Calculated properties

- isolated neutral Y–Nb diatomic system, lowest electronic state found, positive when Nb carries the partial positive charge: scalar-relativistic r2SCAN μ(R = 0.8 Å) -0.38 D, μ(R = 0.9 Å) 0.03 D, μ(R = 1 Å) -0.08 D, μ(R = 1.1 Å) -0.02 D, μ(R = 1.2 Å) 0.01 D, μ(R = 1.3 Å) 0.03 D
- W in Im-3m, in shear on (110) along [1-11], other stresses relaxed: DFT-r2SCAN W–W distance for the most elongated W–W neighbor pair under 0% shear strain 3.167 Å, W–W distance for the most elongated W–W neighbor pair under 1.4% shear strain 3.184 Å, W–W distance for the most elongated W–W neighbor pair under 3.5% shear strain 3.212 Å, W–W distance for the most elongated W–W neighbor pair under 7% shear strain 3.261 Å, W–W distance for the most elongated W–W neighbor pair under 10.5% shear strain 3.312 Å, W–W distance for the most elongated W–W neighbor pair under 14% shear strain 3.366 Å
- H2O adsorbed at the a-SiO2 surface with an F density of 4.1 per nm², 0.69 intact molecules per nm²: rev-vdW-DF2//r2SCAN+rVV10 (remark: not checked against measurements; one small patch, and a learned potential made the glass; the surface is metastable, as it has a lower form) binding energy to the surface (negative if bound) -0.32 eV
- H transfer from adsorbed N2H4 to adsorbed acac, giving Hacac* + NH2NH*, on Ru(10-11), Hacac: acetylacetone (enol), acac: acetylacetonate: optB88-vdW//rev-vdW-DF2 (remark: not checked against measurements) reaction energy with each species adsorbed separately -0.03 eV